First-principles data

* benitoite-type BaSi₄O₉, germanium atom occupying an oxygen lattice site (2-fold site), 1 in 18: HSE06 hybrid DFT lattice parameter a 6.664 Å, c-axis lattice parameter 9.405 Å, ⟨d⟩ from the doped site to its 2 NNs 2.267 Å, change in average atomic volume 4.238 %
* hexagonal Sc₄SnBiN₂ (P6̄m2, #187), neutral antisite tin on the scandium sublattice (site 1 of 2), 32-atom cell: r2SCAN meta-GGA average outward relaxation of the first-neighbor shell around the defect 0.168 Å, maximum atomic displacement in the host lattice 0.179 Å
* SnGe2C2Si7 (Cm): r2SCAN meta-GGA (remark: doubtful: it includes the strain energy of another functional's geometry) SnGe₄Si₇–SnC₄Si₇ mixing energy (Cm endmembers as reference) 46.78 meV per atom
* monoclinic ordered Ge₀.₅Si₅.₅C (Cm, #8): HSE06 hybrid DFT DOS within ~0.4 eV of E_F 0.019 states/eV per atom
* monoclinic NaMn₃O₆ (C2/m, #12), fluorine atom occupying an oxygen lattice site (site 1 of 2), 1 in 18: r2SCAN meta-GGA (remark: doubtful: the cells may differ in a second way, such as a distortion that only some of them made, so their differences needn't come from the stated change) lattice parameter a 4.987 Å, b 8.638 Å, c-axis lattice parameter 5.943 Å, ⟨d⟩ from the doped site to its 3 NNs 2.194 Å, change in average atomic volume 4.072 %
* LuAu3 (Pmmn): WC DOS within ~0.2 eV of E_F 0.334 states/eV per atom
* FeRh5Ga4 (P4/mmm), (110) surface, 6.3 Å film: DFT (PBEsol) magnetic moment per atom 0.4 μB per atom
* Hf3ZrRh2 (P4mm), W substituting for Zr, 1 in 4: DFT-LDA (remark: doubtful: it includes the strain energy of another functional's geometry) ΔE_sub 1.1 eV